Computed values

PBEsol gives monoclinic Fe-Co-Ni compound Fe5Co2Ni5 (No. 12) ([010], [001] shear strain component = +2.25%) a net magnetization of 1.60 μB per atom. r2SCAN gives monoclinic vanadium manganese oxide V3MnO8 (No. 8) a ΔH_f of -2.48 eV/atom. r2SCAN predicts that La2Mo2C3 (C2/m) (+3% biaxial strain in the (100) plane) has an E_strained − E_unstrained of 14.23 meV/atom and a mean biaxial stress (tension positive) of 4.301 GPa. r2SCAN+D3(BJ) predicts that trigonal TiMo3S6Te2 (No. 156) (-0.8% isotropic strain within the (0001) plane) has a volume of 19.5 Å3/atom.